At the BEEF-vdW level, the Va_Ga⁰ defect in GaRu₃Ti₂ in #123 (simulation box of 24 atoms) shows a density of states within about 0.4 eV of the Fermi level of 0.630 states/eV per atom.

At the r2SCAN+rVV10 level, the Pd_Ir defect in Cu3Au-type Ir₃Ti (1 out of 24) shows a density of states within about 0.4 eV of the Fermi level of 0.687 states/eV per atom.

At the hybrid DFT (HSE06) level, a vanadium substitutional on Nb in MoNb₂Hf in #123 (1 out of 16) shows a density of states within about 0.4 eV of the Fermi level of 0.909 states/eV per atom.

At the hybrid DFT (HSE06) level, the N_C⁰ defect in CrTi₃CN₃ in #160 (simulation box of 32 atoms) shows a density of states within about 0.4 eV of the Fermi level of 0.230 states/eV per atom, a spin polarisation near the Fermi level of -30.44 %, a net spin moment of the cell of 8.919 μB and a largest spin moment on one atom of 2.439 μB.

According to DFT (r2SCAN), the Oᵢ⁰ defect in Au₆SrBa₂ in #162 (simulation box of 27 atoms) (remark: doubtful: the average over energy may be far from the value at the Fermi level itself, and can even change the other way) has a density of states within about 0.4 eV of the Fermi level of 0.257 states/eV per atom.

At the r2SCAN+D3(BJ)-ATM level, Ru₄SeCl₉Br₂ in #8 (two dopants in close proximity) shows a density of states within about 0.4 eV of the Fermi level of 0.578 states/eV per atom.

At the vdW-DF2 level, a neutral Bi vacancy in YAg9Bi2 in P-1 (36-atom cell) shows a density of states within about 0.4 eV of the Fermi level of 0.427 states/eV per atom.

According to hybrid DFT (HSE06), CuInTe2 in R3m has a density of states within about 0.4 eV of the Fermi level of 0.049 states/eV per atom.

At the DFT (r2SCAN) level, a neutral B interstitial in Ta4CuTe4Se4 in I-4m2 (26-atom cell) shows a density of states within about 0.4 eV of the Fermi level of 0.356 states/eV per atom.

According to r2SCAN+rVV10, ZnSc₃C in #63 has a density of states within about 0.4 eV of the Fermi level of 0.900 states/eV per atom.

According to DFT (r2SCAN), NiTa₃S₆ in #182 has a density of states within about 0.4 eV of the Fermi level of 0.359 states/eV per atom, a spin polarisation near the Fermi level of 7.70 % and a largest spin moment on one atom of 1.174 μB.

At the DFT (r2SCAN) level, infinite-layer FeCaO₂ in #123 (remark: doubtful: the run may have ended in a false, metastable or unconverged electronic or spin state) shows a density of states within about 0.4 eV of the Fermi level of 0.598 states/eV per atom, a spin polarisation near the Fermi level of -99.96 % and an energy of mixing from CaO and FeO in the Fm-3m structure of 145.1 meV/atom.

According to DFT (PBEsol), Ti substituting for Zr (site 2 of 3) in Zr5N2 in P-1 (1 in 20) has a density of states within about 0.4 eV of the Fermi level of 0.710 states/eV per atom.

At the DFT (r2SCAN) level, the (010) surface of IrB in Pnma (5.7 Å film) shows a density of states within about 0.4 eV of the Fermi level of 0.280 states/eV per atom.

According to optB86b-vdW, the Si_Al defect (site 1 of 3) in Al₉Mg₅ in #166 (1 out of 36) has a density of states within about 0.4 eV of the Fermi level of 0.415 states/eV per atom.

At the hybrid DFT (HSE06) level, TlWOBr₄ in #2 shows a density of states within about 0.4 eV of the Fermi level of 0.397 states/eV per atom.

According to DFT (r2SCAN), the Zn_Fe defect in SnFeNb₆ in #200 (1 out of 4) has a density of states within about 0.4 eV of the Fermi level of 0.978 states/eV per atom, a spin polarisation near the Fermi level of 15.06 %, a net spin moment of the cell of 3.633 μB and a largest spin moment on one atom of 2.722 μB.

According to v2-sregTM, the Hf_Ca defect in Au₂Mg₂Ca in #139 (1 out of 5) has a density of states within about 0.4 eV of the Fermi level of 0.472 states/eV per atom.

At the DFT (r2SCAN) level, Ga₂Ni₉Mo in #123 shows a density of states within about 0.4 eV of the Fermi level of 0.685 states/eV per atom.

According to hybrid DFT (HSE06), Pd₈TeS in #81 has a density of states within about 0.4 eV of the Fermi level of 0.357 states/eV per atom, a highest zone-centre vibration of the computed cell of 265.9 cm⁻¹ and an energy of mixing from Pd4S and Pd4Te in the P-421c structure of 4.901 meV/atom.

At the DFT (r2SCAN) level, the W_La defect in Cu₂La₂O₅ in #55 (1 out of 8) shows a density of states within about 0.4 eV of the Fermi level of 0.195 states/eV per atom.

According to mBEEF, Ga₆Ag₂Pt₇PdLa₄ in #121 has a density of states within about 0.4 eV of the Fermi level of 0.509 states/eV per atom.

At the DFT (PBEsol) level, the Sc_Ti defect in Ag₄Ti in #12 (1 out of 6) shows a density of states within about 0.4 eV of the Fermi level of 0.578 states/eV per atom.

According to r2SCAN+SOC, Nb₅Te₄ in #87 has a density of states within about 0.4 eV of the Fermi level of 0.605 states/eV per atom.

According to hybrid DFT (HSE06), the Va_Pt⁰ defect in GaPtRh₆ in #12 (simulation box of 32 atoms) has a density of states within about 0.4 eV of the Fermi level of 0.727 states/eV per atom.

At the DFT-LDA level, the Rh_Zr defect in AlB2-type ZrB₂ in #191 (1 out of 8) shows a density of states within about 0.4 eV of the Fermi level of 0.223 states/eV per atom.

At the DFT (PBEsol) level, the Pt_Pd defect (site 1 of 5) in AlZnPd₁₄ in #123 (1 out of 28) shows a density of states within about 0.4 eV of the Fermi level of 1.128 states/eV per atom.

At the DFT-LDA level, Co₃IrTe₈ in #12 shows a density of states within about 0.4 eV of the Fermi level of 0.612 states/eV per atom.

According to N12, Al₄GaIr in #70 has a density of states within about 0.4 eV of the Fermi level of 0.312 states/eV per atom.

According to hybrid DFT (HSE06), Sn₃In₅AuCu₃ in #8 has a density of states within about 0.4 eV of the Fermi level of 0.295 states/eV per atom and an energy of mixing from Au4In5Sn3 and Cu4In5Sn3 in the I-42m structure of 3.348 meV/atom.

According to DFT (r2SCAN), Ag substituting for Sr (site 1 of 2) in SrAuP in P-6m2 (1 in 12) has a density of states within about 0.4 eV of the Fermi level of 0.124 states/eV per atom.

According to DFT (r2SCAN), Cd substituting for Mg in Mg6Si2N in Fm-3m (1 in 48) has a density of states within about 0.4 eV of the Fermi level of 0.339 states/eV per atom.